Within HSE06, Ni on B's site in BN (F-43m) (charge +1, spin 1, about Cs symmetry, nucleus: Ni with 4 N at 1.77 Å, part of the defect and with the most spin) (remark: transition-metal guests' couplings missed their lab check; much of the isotropic part may be the PAW potential's error; the orbital term is left out, and may be large) is found to have an isotropic component of the nickel-61 hyperfine tensor of 49.0 MHz.
A substitutional Ni atom in diamond (C) (charge -1, spin 3/2, about Td symmetry, nucleus: Ni with 4 C at 1.77 Å, part of the defect and with the most spin) was studied in r2SCAN on HSE06 geometries (remark: transition-metal guests' couplings missed their lab check; much of the isotropic part may be the PAW potential's error; the orbital term is left out, and may be large), where its isotropic component of the nickel-61 hyperfine tensor equals 31.3 MHz.
Ni incorporated on the Si sublattice in sinoite (Si2N2O) (charge -1, spin 3/2, about C1 symmetry, nucleus: Ni with 1 O at 1.78 Å and 3 N at 1.87 to 1.88 Å, part of the defect and with the most spin) was studied in HSE06 (remark: transition-metal guests' couplings missed their lab check; much of the isotropic part may be the PAW potential's error; the orbital term is left out, and may be large), where its isotropic component of the nickel-61 hyperfine tensor equals 61.2 MHz.